Computed values

With transition-state theory on optB88-vdW//r²SCAN+rVV10, we obtain for the reaction Mo(CO)6 → Mo(CO)5* + CO* at a full inhibitor layer of ethanol (bound by EtOH → C2H5O* + ½ H2; 6.7 per nm²) on TiN (100), bare (1.78 nm² cell, gas at 10 Pa) (remark: not checked against measurements; from a constrained structure, not a true saddle; its electronic state is in doubt; the product can fall back, so it assumes a further step that takes 1 s; with estimated vibrations) a log10 of the net rate per site in s⁻¹, ignoring competing reactions (150 °C) of -20.5, a log10 of the net rate per site in s⁻¹, ignoring competing reactions (250 °C) of -19.6 and a log10 of the net rate per site in s⁻¹, ignoring competing reactions (350 °C) of -18.9.
Calculations on the reaction Ru(tmm)(CO)3 → Ru(tmm)(CO)2* + CO (Ru(tmm)(CO)3 = tricarbonyl(trimethylenemethane)ruthenium) at a full inhibitor layer of aniline (bound by aniline → C6H6N* + H*; 1.7 per nm²), less one molecule per cell, on bare amorphous HfO2 (1.19 nm² cell, gas at 10 Pa) with transition-state theory on r²SCAN+rVV10 (remark: not checked against measurements; one patch of a glass that a learned potential made; the reference layer relaxed to a lower form; with estimated vibrations) yield a log10 of the net rate per site in s⁻¹, ignoring competing reactions (150 °C) of -5.3, a log10 of the net rate per site in s⁻¹, ignoring competing reactions (250 °C) of -4.4 and a log10 of the net rate per site in s⁻¹, ignoring competing reactions (350 °C) of -3.8.